Computed values

According to r²SCAN+rVV10, Al5S2Cl (P3m1) has a net spin moment of 0.00 μ_B/atom.

According to r2SCAN, UFeSi (Pnma) has a net spin moment of 0.00 μ_B/atom.

At the PBEsol level, K2Ag4Cr3O12 (P1, triclinic) shows a net spin moment of 0.00 μ_B/atom.

According to PBE, TmMgIn (P-62m, hexagonal) (remark: 4f moments left out) has a net spin moment of 0.00 μ_B/atom.

At the r2SCAN level, Cs2TeOF4 (Cmcm, orthorhombic) shows a net spin moment of 0.00 μ_B/atom.

At the r2SCAN level, Sc2Rh5AgB2 (P4/mmm, tetragonal) shows a net spin moment of 0.00 μ_B/atom.

According to r2SCAN, LiEuF3 (Pnma) has a net spin moment of 1.40 μ_B/atom.

According to HSEsol, CaZn2As2 (P-3m1, trigonal) has a net spin moment of 0.00 μ_B/atom.